DFT results

K4NiAs2 in R-3m
functional: r²SCAN+rVV10 shifted to the HSE06 gap
n∞: 2.27
high-frequency dielectric constant ε∞: 5.14
RI at 589 nm: 2.60
long-wavelength Δn: 0.669
birefringence value (Δn) at λ = 589 nm: 2.039
lowest photon energy with direct absorption coefficient α_dir ≥ 1 μm⁻¹: 1.77 eV

Sr3N2 in R-3c
functional: r²SCAN
principal EFG component Vzz at the Sr site: 13.3 ×10²¹ V/m²
asymmetry parameter of the electric field gradient at Sr: 0.49
Sr NQCC (absolute value): 98.3 MHz
highest Sr NQR frequency: 16.1 MHz
principal EFG component Vzz at the N site: 1.15 ×10²¹ V/m²
asymmetry parameter of the electric field gradient at N: 0.00